Calculated properties

With DFT-PBEsol, we obtain for orthorhombic Rb2AuCl (Cmcm) a bulk modulus of 15 GPa.
With DFT-PBEsol, we obtain for rhombohedral SrCP2 (R-3m) an elastic stiffness coefficient c44 of -1.81 GPa.
Calculations on orthorhombic RbNaTiO3 (Cmcm) with DFT-PBEsol yield a highest phonon frequency at q = 0 for the cell used in the calculation of 801.6 1/cm.
Calculations on orthorhombic Li2SiS3 (Cmc2_1) with DFT (LDA) yield a computed energy gap of 2.86 eV.
Calculations on TiPtNi2 (P4/mmm) with DFT-PBEsol yield a formation energy of -0.68 eV atom⁻¹.
With DFT-r2SCAN, we obtain for Rb2KPdCl4F2 (C2/m) a formation energy of -1.88 eV atom⁻¹.
With DFT-PBEsol, we obtain for monoclinic MoPt5 (P2/m) a DOS within ~0.4 eV of EF of 1.046 states/eV per atom and a highest phonon frequency at q = 0 for the cell used in the calculation of 199.3 1/cm.
With DFT-HSE06, we obtain for tetragonal NaMgSb (P4/nmm) a computed energy gap of 1.59 eV.